DFT results

## Rb2Na2HfTe4 [C222, No. 21], same cell size and shape as Cs2Na2HfTe4
LDA results
computed minimum direct band gap: 1.732 eV

## Mg3Zn2O5 [C2/m], -1.5% biaxial strain in the (010) plane
DSH results
computed minimum direct band gap: 6.672 eV